First-principles data

otherwise hydrogen-covered silicon (110) face, band of the bend of SiH bonded to Ge and two Si (2 modes per cell) at the reacting site after the step SiH2Cl* → SiH* + HCl(g) (at two bonded surface atoms (Ge-SiH2Cl and Ge-H)), 1.3 nm² cell
functional: rev-vdW-DF2
remark: the product may have lower forms
intensity-weighted mean harmonic frequency: 610 1/cm

gaseous Zr(SH), name: (sulfanyl)zirconium
functional: ωB97X-D3(BJ)
remark: a ground state's spin is unsure; the neutral has a lower form
harm. freq. (mode 1/3, ascending): 359 1/cm
harm. freq. (mode 2/3, ascending): 472 1/cm
harm. freq. (mode 3/3, ascending): 2687 1/cm

SiO2(101) (α-cristobalite, 4.9 single silanols/nm²), band of the O-H stretch of OH bonded to Hf (the highest in wavenumber of 3 such; one mode per cell) at the reacting site before the step Hf-O-H* + SiCl4 → Hf-O-SiCl3* + HCl (earlier: HfCl4 binds at O-H and loses Cl as HCl, then H2O replaces the grafted group's Cl with OH, releasing HCl (three times)), 1.6 nm² cell
functional: rev-vdW-DF2
remark: such values missed their lab check in r2SCAN+rVV10
wave number (harmonic): 3804 1/cm

hydroxylated α-Al2O3(0001), with 15.3 bridging OH per nm², band of the O-H stretch of OH bonded to two Al (the higher in wavenumber of 2 such; 2 modes per cell) at the reacting site before the step O-H* + HfCl4 → O-HfCl3* + HCl, 1.4 nm² cell
functional: rev-vdW-DF2
remark: such values missed their lab check in r2SCAN+rVV10
intensity-weighted mean harmonic frequency: 3732 1/cm

(0001) face of beta-Si3N4 carrying 6.0 NH2 sites and 6.0 NH sites per nm², band of the N-H stretch of NH bonded to two Si (the lower in wavenumber of 2 such; one mode per cell) at the reacting site after the step N-H* + Hf(OMe)4 → N-Hf(OMe)3* + MeOH, 1.5 nm² cell
functional: rev-vdW-DF2
remark: such values missed their lab check in r2SCAN+rVV10; the product may have lower forms
wave number (harmonic): 3369 1/cm

bixbyite In2O3 (space group Ia-3), interstitial H next to interstitial O, charge +1, C1 symmetry, local vibrational mode: the 3rd highest of 4, a bend or wag of H across its bond to O
functional: PBEsol at r2SCAN's lattice
harmonic vibrational frequency (80-site supercell, single k-point): 1085 1/cm

monoclinic hafnium oxide (space group P21/c), nitrogen interstitial adjacent to tantalum replacing hafnium, charge 0, at a 3-fold site of O, C1 symmetry, local vibrational mode: the only one, mainly a stretch of O-N
functional: PBEsol at r2SCAN's lattice
remark: its lab check passed, but had no case like this
wave number within the harmonic approximation: 926 1/cm

4H-SiC (space group P63mc), C on Si's site next to interstitial H, 4H polytype, charge 0, Cs symmetry, local vibrational mode: the 3rd highest of 5, a bend or wag of H across its bond to C
functional: RPBE at r2SCAN's lattice
wave number within the harmonic approximation: 992 1/cm

gaseous HfOBr2, name: dibromooxohafnium
functional: ωB97X-D3(BJ)
harm. freq. (mode 1/6, ascending): 26 1/cm
harm. freq. (mode 2/6, ascending): 71 1/cm
harm. freq. (mode 3/6, ascending): 173 1/cm
harm. freq. (mode 4/6, ascending): 239 1/cm
harm. freq. (mode 5/6, ascending): 293 1/cm
harm. freq. (mode 6/6, ascending): 971 1/cm

InGaZnO4 (IGZO) (space group P2/m), nitrogen replacing oxygen adjacent to nitrogen replacing oxygen, Ga and Zn ordered in rows, charge -1, C1 symmetry, local vibrational mode: the highest of 2
functional: r2SCAN meta-GGA
remark: its lab check passed, but had no case like this
wave number within the harmonic approximation: 767 1/cm
vibrational frequency in the harmonic approximation with both defect N atoms labeled as ¹⁵N rather than ¹⁴N: 746 1/cm

gaseous InFCl2, name: dichlorofluoroindium
functional: ωB97X-D3(BJ)
harm. freq. (mode 1/6, ascending): 88 1/cm
harm. freq. (mode 2/6, ascending): 119 1/cm
harm. freq. (mode 3/6, ascending): 121 1/cm
harm. freq. (mode 4/6, ascending): 381 1/cm
harm. freq. (mode 5/6, ascending): 423 1/cm
harm. freq. (mode 6/6, ascending): 622 1/cm

gaseous HCOF, name: formyl fluoride
functional: ωB97X-D3(BJ)
harm. freq. (mode 1/6, ascending): 674 1/cm
harm. freq. (mode 2/6, ascending): 1048 1/cm
harm. freq. (mode 3/6, ascending): 1103 1/cm
harm. freq. (mode 4/6, ascending): 1373 1/cm
harm. freq. (mode 5/6, ascending): 1918 1/cm
harm. freq. (mode 6/6, ascending): 3116 1/cm

GaN (gallium nitride), hydrogen interstitial adjacent to tin replacing gallium, charge 0, Cs symmetry, local vibrational mode: the 3rd highest of 3
functional: r2SCAN meta-GGA
wave number within the harmonic approximation: 1186 1/cm
harmonic vibrational frequency (72-site supercell, single k-point): 1185 1/cm
harmonic frequency with the defect's H replaced by D: 881 1/cm

β-gallium oxide (space group C2/m), interstitial oxygen adjacent to a hydrogen interstitial, charge +1, at a 3-fold site of O, C1 symmetry, local vibrational mode: the highest of 4, mainly a stretch of O-H
functional: HSE06 at r2SCAN's lattice
remark: rough, as the stretch pulls hard on its neighbours
harmonic vibrational frequency (80-site supercell, single k-point): 2939 1/cm

pristine Ru(0001) slab, band of the antisymmetric C-H stretch of CH3 bonded to Si (2 modes per cell) at the reacting site before the step Cl* + SiMe3* → SiMe3Cl (earlier: SiMe3Cl dissociates at its bond to Cl), 1.0 nm² cell
functional: rev-vdW-DF2
remark: such values missed their lab check in r2SCAN+rVV10
intensity-weighted mean harmonic frequency: 3002 1/cm

Ge(110), with one H on each top Ge atom, band of the bend of GeH bonded to three Ge (24 modes per cell), 1.4 nm² cell
functional: GGA-PBEsol
intensity-weighted mean harmonic frequency: 541 1/cm

gaseous IrF2⁻, triplet, anion of: iridium difluoride
functional: ωB97X-D3(BJ)
harm. freq. (mode 1/4, ascending): 176 1/cm
harm. freq. (mode 2/4, ascending): 177 1/cm
harm. freq. (mode 3/4, ascending): 579 1/cm
harm. freq. (mode 4/4, ascending): 590 1/cm

InP (indium phosphide), phosphorus vacancy adjacent to nitrogen replacing phosphorus, charge +3, Cs symmetry, local vibrational mode: the highest of 3, mainly a stretch of In-N
functional: r2SCAN meta-GGA
wave number within the harmonic approximation: 502 1/cm
harmonic vibrational frequency (64-site supercell, single k-point): 508 1/cm
harmonic vibrational frequency with the defect's ¹⁴N replaced by ¹⁵N: 486 1/cm

gaseous AlF2⁺, singlet, cation of: aluminium difluoride
functional: ωB97X-D3(BJ)
harm. freq. (mode 1/4, ascending): 188 1/cm
harm. freq. (mode 2/4, ascending): 192 1/cm
harm. freq. (mode 3/4, ascending): 763 1/cm
harm. freq. (mode 4/4, ascending): 1168 1/cm

zinc-blende Si0.5Ge0.5, oxygen interstitial adjacent to a hydrogen interstitial, an ordered alloy, charge +1, C1 symmetry, local vibrational mode: the 2nd highest of 5 found about its light atoms, a bend or wag of H across its bond to O
functional: PBEsol at r2SCAN's lattice
remark: further local modes may be missing
harmonic vibrational frequency (64-site supercell, single k-point): 1039 1/cm